DFT results

- Al1 Au5 Hf1 (P4/mmm): HSE12s calculated energy band gap 0.0 eV
- La2Sc2InN5 (R3m): rVV10 calculated energy band gap 0.6 eV
- Cu6 Hg3 Ir2 Mg1 (R3m): PBEsol calculated energy band gap 0.0 eV
- ordered Zn0.2Hg0.8Se (I-4): HISS+SOC calculated energy band gap 0.5 eV